Calculated properties

When a Ta5B6 contact on ZnO(10-10) is calculated with r2SCAN with HSE06 band edges (remark: this method failed its lab check), the electron barrier is 0.02 eV and the hole barrier is 2.48 eV.

We ran r2SCAN+rVV10 on La2Hf2O7(110)/PbS(110) and found that its work of separation is 0.46 J/m², its shortest distance across is 2.33 Å and its interface dipole is -0.19 eV.

We ran r2SCAN with HSE06 band edges on largely disordered Hf3Pt on amorphous Al2O3 (remark: a learned potential made the glass; doubtful) and found that its hole barrier is 4.842 eV.

When Ti(0001) on B6P(0001) is calculated with r2SCAN+rVV10 with HSE06 band edges (remark: this method failed a lab check: a barrier's change between two metals on one substrate), the electron barrier is 1.02 eV and the hole barrier is 2.18 eV.